DFT results

According to LAK on r2SCAN geometries, an In atom (bonded to 6 O; 3.25 Å from the defect) at an O vacancy (charge +2; the missing O was bonded to 3 Ga; nearest metals Ga at 1.7 Å, Ga at 2.1 Å, Ga at 2.7 Å, Ga at 2.7 Å and In at 3.3 Å) in amorphous InGaZnO$_4$ quenched at 3 K/ps (remark: such values missed their lab check, which had only other elements; a learned potential made the glass; includes a lasting rearrangement of the glass) has a ¹¹⁵In NMR quadrupolar coupling parameter C_Q of -136 MHz.